Calculated properties

With GGA-PBEsol, we obtain for TiNb3Li4 (No. 229) (-2% equibiaxial strain in (111)) a cell parameter a of 6.139 Å, a calculated density of 5.090 g/cm^3, an average nearest-neighbor distance of 2.637 Å, a minimum first-shell distance around Li of 2.637 Å, a longest center-to-vertex distance in the Li coordination polyhedron of 2.721 Å and a (111) out-of-plane strain of 1.517 %.